Calculated properties

[r2SCAN+rVV10] glassy ZrSiO4, reaction Zr-O + NH3 → Zr-NH2 + H-O of one molecule with one Zr-O bond, at a typical 2.24 Å Zr–O bond (attacked Zr with CN = 6 to O, leaving O bound to 1 Si + 2 Zr, angles 106° and 129° to the bond), final state (remark: a learned potential made the glass; other bonds change too; the attacked bond doesn't fully break): distance from the attacked Zr to the leaving O = 2.49 Å, distance from the attacked Zr to the molecule's N = 2.32 Å, distance from the molecule's N to the transferred H = 3.33 Å, distance from the leaving O to the transferred H = 1.01 Å